SrOsO5 (Cc) by r2SCAN + SOC => valence-band spin-splitting energy 1 meV, energy separation of the spin-split conduction bands 12 meV, linear spin-splitting coefficient of the conduction band 0.14 eV Å